Simulation summary

| Crystal | Case | Theory | Remark | Result |
|---|---|---|---|---|
| gas-phase ligand exchange Ti(N(CH3)2)3Cp + AlH3 → TiH(N(CH3)2)3 + AlH2Cp | - | ωB97X-D3(BJ) | - | ΔSTS (298 K, 1 bar, singlet, step 1 of 2, vs. separated reactants) -166.2 J/(mol K); zero-point part of the activation enthalpy with respect to the separated reactants in step 1 of the 2-step singlet mechanism 9.3 kJ/mol |
| gas-phase reaction SiHCl(NH2)2 + NH3 → SiH(NH2)3 + HCl | - | ωB97X-D3(BJ) | - | ΔSTS (298 K, 1 bar, singlet, step 2 of 2, vs. separated reactants) -159.9 J/(mol K); zero-point part of the activation enthalpy with respect to the separated reactants in step 2 of the 2-step singlet mechanism -2.8 kJ/mol |
| gas-phase reaction between Ir(acac)(CO)2 and TiCl4 that forms IrCl(CO)2 and Ti(acac)Cl3 | acac: acetylacetonate | ωB97X-D3(BJ) | - | ΔSTS (298 K, 1 bar, singlet, step 1 of 2, vs. separated reactants) -176.5 J/(mol K); zero-point part of the activation enthalpy with respect to the separated reactants in step 1 of the 2-step singlet mechanism 0.0 kJ/mol |
| the gas-phase ligand exchange Co(CH2CHCH2)(CO)3 + SiCl4 → CoCl(CO)3 + SiCl3CH2CHCH2 | - | ωB97X-D3(BJ) | - | entropy of the transition state of step 2 in the 2-step triplet path relative to the isolated reactants at 298 K and 1 bar -147.4 J/(mol K); zero-point term in the enthalpy of activation of step 2 of 2 on the triplet pathway, referenced to separated reactants -5.4 kJ/mol |
| gas-phase oxidative addition of H2 to CoH(PF3)3 to form CoH3(PF3)3 | - | ωB97X-D3(BJ) | - | ΔSTS (298 K, 1 bar, singlet, step 2 of 2, vs. separated reactants) -122.3 J/(mol K); zero-point part of the activation enthalpy with respect to the separated reactants in step 2 of the 2-step singlet mechanism 13.0 kJ/mol |
| reaction of gaseous Ru(CH2CHCH2)2(cod) with BH3 to give RuH(CH2CHCH2)(cod) and BH2CH2CHCH2 | cod: 1,5-cyclooctadiene | ωB97X-D3(BJ) | - | ΔSTS (298 K, 1 bar, singlet, step 1 of 2, vs. separated reactants) -151.5 J/(mol K); zero-point part of the activation enthalpy with respect to the separated reactants in step 1 of the 2-step singlet mechanism 14.7 kJ/mol |
| gas-phase silylation reaction RhCl(PF3)2 + SiHCl3 → Rh(SiCl3)(PF3)2 + HCl | - | ωB97X-D3(BJ) | - | ΔSTS (298 K, 1 bar, singlet, step 1 of 2, vs. separated reactants) -179.0 J/(mol K); zero-point part of the activation enthalpy with respect to the separated reactants in step 1 of the 2-step singlet mechanism -2.8 kJ/mol |
| the gas-phase reaction CoCp(CO) + Si(OH)3(Si(OH)3) → Co(Si(OH)3)2Cp(CO) | second reactant: a molecular model of an oxygen vacancy, which is an Si-Si bond; surface modeled: silica | ωB97X-D3(BJ) (ωB97X-V for some structures) | another of the model's groups binds in the highest saddle, which may lie too low | entropy of the transition state of step 1 in the 2-step triplet path relative to the isolated reactants at 298 K and 1 bar -206.9 J/(mol K); zero-point term in the enthalpy of activation of step 1 of 2 on the triplet pathway, referenced to separated reactants 3.6 kJ/mol |
| the gas-phase ligand exchange ZrCl4 + BBr3 → ZrBrCl3 + BBr2Cl | - | ωB97X-D3(BJ) | - | ΔSTS (298 K, 1 bar, singlet, step 2 of 2, vs. separated reactants) -174.5 J/(mol K); zero-point part of the activation enthalpy with respect to the separated reactants in step 2 of the 2-step singlet mechanism 2.1 kJ/mol |